## ordered Ga₀.₂₅Al₀.₇₅P (space group P4̄3m), gold in an interstitial position, ordered phase of the alloy
HSE06 results
distance between Au and its nearest neighbor P in the +1 charge state: 2.47 Å
distance between Au and its nearest neighbor P in the -1 charge state: 2.30 Å